DFT results

SiC (No. 58)
functional: DFT-PBEsol
lattice parameter a: 5.093 angstrom
lattice parameter b: 5.555 angstrom
c: 3.074 angstrom
ρ: 3.063 g cm⁻³
avg. NN distance rNN: 1.743 angstrom
expt.: SiC (6H, P63mc): density 3210 kg/m³ (300 K)